Calculated properties

Compound & Space group & Theory & Remark & Formation energy from the elements [eV atom⁻¹] \\
\hline
Ge2S3Sn & No. 164 & WC & - & -0.34 \\
Ni3Au2AgGe2 & Amm2 & r2SCAN & - & 0.05 \\
Mg4Se3S & P-43m & SevenNet-0 (machine-learned potential) & - & -1.29 \\
Zn4S2SeTe & I-42m & PBEsol & - & -0.64 \\
Cu3Se4Ta & No. 121 & BLYP & doubtful: it includes the strain energy of another functional's geometry & -0.42 \\
MgNb2Pt9 & P4/mmm & PBEsol & - & -0.67 \\
MoPt4S6Se4 & No. 156 & HSE06 & doubtful: it includes the strain energy of another functional's geometry & -0.41 \\
AgFeGa2Ir4 & No. 123 & MACE-MPA-0 (machine-learned potential) & doubtful: it relaxed to a cell whose proportions differ from the given one's by over 8% & -0.07 \\
GaIn2Zr3 & No. 123 & PET-OMat-S (machine-learned potential) & - & -0.40 \\
ordered Sn0.75Si0.25O2 & No. 121 & r2SCAN & - & -1.97 \\
LaAgSeSO8 & P3m1 & PBEsol & - & -1.51 \\
Ti6CdSn & Pmm2 & HSE06 & doubtful: it includes the strain energy of another functional's geometry & -0.13 \\
OS3Sb3 & No. 176 & MS2 & doubtful: it includes the strain energy of another functional's geometry & -0.39 \\
Ge6Pt7Zr4 & No. 229 & PET-OMAD-S (machine-learned potential) & - & -0.79 \\
ordered Pd3Te0.5Se3.5 & No. 8 & HSE06 & doubtful: it includes the strain energy of another functional's geometry & -0.30 \\
AsCsH4 & No. 5 & PBEsol & - & 0.00 \\